First-principles data

compound & space group & functional & result \\
\hline
half-Heusler ZrCoSb & F-43m & PBEsol & computed band gap 1.1 eV \\
ordered GaTe0.5Se0.5 & P-3m1 & PBE+D3(BJ) & hole mass (harmonic mean over directions) 0.131 m_e \\